{"formula": "WTiSi2", "sg": "P-6m2", "xc": "PBEsol", "ΔHf [eV per atom]": -0.35}
{"formula": "Ti3Co3GeSi2", "sg": "P-62m, hexagonal", "xc": "rVV10", "remark": "doubtful: it includes the strain energy of another functional's geometry", "ΔHf [eV per atom]": -0.64}
{"formula": "ScGaN2", "sg": "P3m1", "xc": "MACE-MPA-0 (machine-learned potential)", "ΔHf [eV per atom]": -1.06}
{"formula": "Li2SbVO6", "sg": "R-3, rhombohedral", "xc": "vdW-DF-C09", "ΔHf [eV per atom]": -2.09}
{"formula": "PtAl3", "sg": "R-3m, rhombohedral", "xc": "PET-OMat-S (machine-learned potential)", "ΔHf [eV per atom]": -0.41}
{"formula": "GaBP2", "sg": "P-4m2, tetragonal", "xc": "PBEsol", "ΔHf [eV per atom]": -0.20}
{"formula": "B3NSb2", "sg": "P3m1, trigonal", "xc": "PET-OMAD-S (machine-learned potential)", "ΔHf [eV per atom]": 0.67}
{"formula": "SrSc2PbO6", "sg": "R32, rhombohedral", "xc": "PBE", "ΔHf [eV per atom]": -2.54}